Compound, Symmetry, Method, Remark, Magnetic moment [μB/atom]
BaCoAl4, Pmma, r2SCAN meta-GGA, -, 0.0
ZrRu6AlC2, P4/mmm, r2SCAN meta-GGA, -, 0.0
Rb3Mg3CH3Br8, Ama2, r2SCAN+rVV10, -, 0.0
TlCrTeO6, P-31c, r2SCAN meta-GGA, -, 0.0
Mo3Ge2N2, Pbcm, r2SCAN meta-GGA, -, 0.0
CsLuO2, P63/mmc, r2SCAN+rVV10, -, 0.0
Re6GaAs13, R3m, r2SCAN meta-GGA, -, 0.0
Ti5NbC4, C2/m, r2SCAN meta-GGA, the magnetic order is undecided, 0.1